DFT results

| Crystal | Space group | Theory | Volume [Å³/atom] |
|---|---|---|---|
| Cu₅PtNi₅W | Cm | PBEsol | 12 |